1. Pb2HfNbO6 (R3m): HSE06 hybrid DFT (remark: doubtful: a missing or small moment may come from starting with too little spin, or none) theoretical bandgap 0.0 eV